First-principles data

HSE06 predicts that GaSbO4 (space group I41md) (temperature: 300) has a phonon thermal conductivity in the direction of highest conductivity at 300 K from HSE06 Boltzmann transport calculations of 28.60 W/(m·K), an isotropic average of κl at 300 K in the absence of isotopic disorder (HSE06 Boltzmann transport calculation) of 25.72 W/(m·K), a four-phonon scattering rate normalized to the total rate for heat-carrying phonons at 300 K (BTE at the HSE06 level) of 3.0 %, a phonon mean free path at which the normalized cumulative κL reaches 0.5 (BTE with HSE06, T = 300 K) of 66.6 nm, a BTE-calculated a-axis lattice thermal conductivity κL at T = 300 K at the HSE06 level of 23.90 W/(m·K) and a lattice thermal conductivity along the b axis at 300 K from the Boltzmann transport equation with HSE06 of 23.90 W/(m·K).